First-principles data

With HSE06 ΔSCF on r2SCAN+rVV10 geometries, we obtain for a C atom (in C8H24HfN4; bonded to 3 H and N; C-N 1.45 Å; one of 6 alike) of reacted Hf(NMe2)4 (turned into C8H24ClHfN4 (with Cl from the slab, on Ge)) on Cl/Ge(100)-(2×1) (1 ML, one Cl per dimer atom) (areal coverage of 0.78 per square nanometer) (remark: its lab check passed, but had no case like this; other products may be lower) a core-level C 1s binding energy (from the vacuum level of the adsorbate-free surface, calibrated to one measured line) of 290.74 eV. Calculations on B on Ga's site next to a vacancy of As in zinc-blende GaAs [F-43m] (net spin 0 μB at charge +3 and 1 μB at charge +2) with HSE06 + one-dimensional multiphonon theory (remark: one charge is never the lowest (negative U); such values missed their lab check badly, and real capture can be far faster) yield a direct multiphonon capture cross-section at 300 K (hole capture at charge +2) of 4.1e-18 cm², a direct multiphonon capture cross-section at 150 K (hole capture at charge +2) of 1.5e-18 cm², a direct multiphonon capture cross-section at 450 K (hole capture at charge +2) of 5.8e-18 cm², a direct multiphonon capture coefficient at 300 K (hole capture at charge +2) of 6.3e-11 cm³/s and an activation energy of the capture cross-section near 300 K (hole capture at charge +2) of 0.03 eV. With RPBE//rev-vdW-DF2, we obtain for the elementary step Rh(acac)(CO)2(ads) → Rh(CO)2(ads) + acac(ads) on CH3-precovered Rh(111) (6.4 CH3/nm²) (1.57 nm² cell, acac: acetylacetonate) (remark: any barrier to entering the layer is left out; DFT didn't follow the whole path) an energy of the transition state relative to the gas-phase reactant of 3.92 eV. Calculations on the formation of CdCl(OH)(H2O)2 and TeH2 from HCl and Cd(OH)(TeH)(H2O)2 in aqueous solution (pure water as a continuum only, non-dissociated solutes at 1 mol/L) with r2SCAN-D4/SMD//B3LYP-D4 (remark: checked against only a few measurements) yield a Gibbs energy of reaction at 25 °C of -12.5 kJ/mol. With r²SCAN, we obtain for Ti substituting for Ni at the Σ5 (210)[001] symmetric tilt grain boundary in fluorite NiSi2 (substituting for Ni on the boundary plane, one solute atom per 1.30 nm²) (remark: not checked against measurements) a segregation energy from its most stable form, off the lattice sites beside an empty Ni site, in bulk NiSi2 (negative if bound) of -1.56 eV. Calculations on Ga_Si defect near the interface between amorphous SiO2 and the amorphous InGaZnO4 beneath it (at a depth of 5.7 Å in amorphous SiO2 from interface 1, 4-fold coordinated by O) with HSE (remark: one site in one model) yield a net spin moment (charge state 0) of 1 μB, a length of the Ga atom's shortest bond, to O (charge state 0) of 1.749 Å, an intrinsic atomic orbital (IAO) charge of the Ga atom (charge state 0) of 1.24 e and a largest Hirshfeld spin of one atom, on O (charge state 0) of 0.64 μB. With r²SCAN, we obtain for a Zn atom (bonded to 4 O at 1.93 to 2.12 Å) in amorphous In-Zn oxide (In:Zn = 1:5) (defect-free, quenched sample 4) (remark: such values missed their lab check; a learned potential made the glass) a quadrupole coupling C_Q of ⁶⁷Zn of 21.4 MHz and a field-gradient asymmetry η of 0.18. With rev-vdW-DF2, we obtain for Co_5 on α-cristobalite SiO2(101) with 4.9 Cl/nm² (most stable structure located, not reacted with the substrate) (remark: the same calculation in r2SCAN+rVV10 missed its lab check; rests on an intact structure that is metastable against reacting with the surface; a cluster changed between flat and heaped in this method; the flat form may be barely stable, or a saddle; the heaped form may be barely stable, or a saddle) an energy per atom relative to the bulk metal of 2.58 eV, a binding energy per atom against free atoms (positive if bound) of 2.59 eV and an energy to split into adsorbed clusters of 3 and 2 atoms of 3.49 eV. Calculations on Si substituting for Hf at the (011) twin boundary in monoclinic HfO2 (substituting for Hf 2.2 Å from the boundary plane, charge 0, one solute atom per 1.13 nm²) with r²SCAN (remark: not checked against measurements) yield a segregation energy from a substitutional site in bulk HfO2 (negative if bound) of -0.28 eV. Calculations on the gas-phase protolysis ScBr3 + CH3SH → Sc(CH3S)Br2 + HBr with collision-limit rate theory on PW6B95-D3(BJ)//ωB97X-D3(BJ) (remark: the same calculation in ωB97M-V missed its lab check on rates; no saddle was found, and the real rate may be far lower) yield a log10 of an upper bound on the rate constant in cm³ molecule⁻¹ s⁻¹ (100 °C, high-pressure limit) of -20.1, a log10 of an upper bound on the rate constant in cm³ molecule⁻¹ s⁻¹ (200 °C, high-pressure limit) of -17.9, a log10 of an upper bound on the rate constant in cm³ molecule⁻¹ s⁻¹ (300 °C, high-pressure limit) of -16.5 and a log10 of an upper bound on the rate constant in cm³ molecule⁻¹ s⁻¹ (400 °C, high-pressure limit) of -15.5. Calculations on an O atom (bonded to C) of intact adsorbed Co(CO)3(NO) on bare Mo(110) (coverage 0.89 per nm²) with RPBE ΔSCF on r2SCAN+rVV10 geometries (remark: its lab check passed, but had no case like this; a charge-transfer final state, so the main line may lie higher) yield a core-level O 1s binding energy (from the Fermi level, calibrated to one measured line) of 532.37 eV. With RPBE on rescaled r2SCAN geometries, we obtain for a pair of substitutional Ta and F atoms on the Cu sublattice of Cu [Fm-3m] (periodic simulation cell of 108 sites) (remark: the same calculation in r2SCAN missed its lab check on indium's pairs in Cu and Ag; the interaction reaches far, so further shells and periodic images may matter) a binding energy (of the most stable configuration found, positive if they attract) of 0.579 eV. Calculations on tantalum diffusion via vacancies in IrAl [Pm-3m] (substitutional on the Al site, paired with V_Al) with PBEsol on r2SCAN geometries (remark: not checked against measurements; may not be converged with the cell's size) yield a solute-vacancy binding energy (positive if they attract) of 0.33 eV. With r²SCAN, we obtain for a rhenium dopant on a molybdenum site in Mo2C [Pbcn] (chemical-potential range limited by precipitation of the pure elements or by vacancies forming spontaneously, without other compounds as competing phases) (remark: not checked against measurements) a solution energy (Mo-rich, Re from bulk Re) of 0.54 eV and a solution energy (C-rich, Re from bulk Re) of 0.29 eV. With PBEsol + Landauer transport, we obtain for Ru at the coherent Σ3 (112)[1-10] twin STGB of W (bcc) (sitting substitutionally on W positions, solute excess counted as 2.71 solute atoms per nm²) (remark: the same calculation in r2SCAN missed its lab check on pure metals' clean boundaries; the functionals differ widely on the added resistance; may not be converged) a specific resistance added to the clean boundary's of 0.045 fΩ m², a specific resistance of 1.01 fΩ m², a mean electron reflection probability of 48.2 % and a Landauer conductance per area of 0.4773 ×10¹⁵ S/m². With HSE06 on r2SCAN geometries, we obtain for a Ga atom (bonded to 4 O at 1.81 to 1.93 Å) in amorphous indium gallium zinc oxide with an atomic ratio of In:Ga:Zn = 2:1:1 (defect-free quenched configuration #8) (remark: such values missed their lab check; a learned potential made the glass) a quadrupole coupling C_Q of ⁷¹Ga of 18.6 MHz. With r2SCAN+rVV10, we obtain for the band of the antisymmetric Al-C stretch of CH3 bonded to Al (mixed with the skeletal bend at Al bonded to two C and two O; one mode per cell) at the reacting site before the step O-H* + O-AlMe2* → (O)2AlMe* + CH4 (earlier: AlMe3 monomer binds at O-H and loses Me as CH4) on OH-terminated amorphous InGaZnO4 (6.9 OH nm⁻²) (slab model with a cell area of 1.2 nm²) (remark: one small patch, and a learned potential made the glass; noisy force constants) a Cartesian force constant between the bond's two atoms (along the bond) of 11.5 eV/Å² and a share of the named motion in the band of 60 %. Calculations on aqueous scission of the Si-Si bond in SiHF-Si by HF2⁻ together with NH4⁺ on the edge of a 10-atom silicon cage terminated with H, a cluster model of Si (100) (extra explicit H2O: 3, etchant: 1 mol/L, preassociated, mechanism: associative) with ωB97M-V/C-PCM//B3LYP-D4 (remark: this method missed its lab check) yield a Gibbs energy barrier at 25 °C (largest rise from the reactants or any minimum reached first) of 65.8 kJ/mol and a log10 of the Eyring rate per bond in s⁻¹ (25 °C, 1 mol/L of preassociated etchant) of 1.3. Calculations on F_i migration in Re [P63/mmc] with r2SCAN+rVV10 on rescaled r2SCAN geometries (remark: not checked against measurements; reaching this path from the most stable site may cost more) yield a migration barrier for diffusion in three dimensions (without zero-point energy) of 1.57 eV and a migration barrier for diffusion in three dimensions (with zero-point energy from r2SCAN) of 1.54 eV. With HSE06 on r2SCAN geometries, we obtain for an In atom (bonded to 6 O; 3.88 Å from the defect) at an O vacancy (charge 0; the missing O was bonded to 1 In and 2 Ga; nearest metals In at 1.5 Å, Ga at 1.9 Å, In at 3.2 Å, Ga at 3.2 Å and Ga at 3.4 Å) in amorphous ternary oxide containing indium and gallium in a mole ratio of 2 to 1 (remark: such values missed their lab check, which had only other elements; a learned potential made the glass; includes a lasting rearrangement of the glass) a quadrupole coupling C_Q of ¹¹⁵In of 347 MHz. With HSE06 ΔSCF on r2SCAN+rVV10 geometries, we obtain for a Cl atom (bonded to 2 Zn of the surface) of reacted SiH2Cl2 (split into ClFH2Si (with F from the slab, with no bond to the surface) and Cl (on Zn)) on fluorinated wurtzite ZnO(10-10) (F coverage 11.9 nm⁻²) (areal coverage of 0.75 per square nanometer) (remark: its lab check passed, but had no case like this; the surface is metastable, as it has a lower form; other products may be lower) a core-level Cl 2p3/2 binding energy (from the vacuum level of the adsorbate-free surface, calibrated to one measured line) of 205.47 eV. With HSE06+D3(BJ), we obtain for interstitial H near the interface of amorphous HfO2 on monolayer WS2 (5.6 Å into the amorphous HfO2 from interface 2, bonded to 1 O at charge +1, bonded to 3 Hf at charge -1) (remark: one site in one model; shallow levels aren't counted; its depth differs with its charge) a stable charge across the gap of monolayer WS2 of 1 e. With PBE0-D3(BJ)//ωB97X-D3(BJ), we obtain for the gas-phase protolysis W(NH2)Cl5 + NH3 → W(NH2)2Cl4 + HCl (remark: the same calculation in ωB97M-V missed its lab check on transition metals' reaction enthalpies) a reaction enthalpy at 298 K of -1.5 kJ/mol. Calculations on the reaction Si-N + HBr → Si-Br + H-N of one molecule with one Si-N bond in Si40O40N18C10H14 model of amorphous SiOCN with 11 at.% hydrogen (one representative 1.73 Å bond, attacked Si coordinated by 3 O and 1 N, leaving N by 3 Si at 115° and 122° to that bond) with PBE0-D3(BJ) on r2SCAN+rVV10 geometries (remark: barely checked against measurements; the glass is a bond-switching model; probably about 0.2 eV too low, to judge by coupled cluster on molecules; the highest of 2 saddles) yield a transition-state energy (relative to the free gas and the empty glass) of 1.75 eV and an activation barrier (from the molecule's lowest state beside the bond) of 2.25 eV.